tetragonal ZrOS, (1 0 1) surface plane, 9.3 Å slab by PBE (remark: doubtful: it includes the strain energy of another functional's geometry) → surface energy 1.16 J/m2
ordered TlCl0.5Br0.5 [#166], (11-20) surface plane, 4.5 Å slab by HSE06 → calculated smallest direct gap 4.558 eV
Mo3Al8 [C2/m], In substituting for Al (site 1 of 4), 1 in 24 by rev-vdW-DF2 → density of states within about 0.4 eV of the Fermi level 0.206 states/eV per atom
LiBGeO4 [#82], (1 0 0) surface plane, 6.8 Å slab by PBE → calculated smallest direct gap 3.415 eV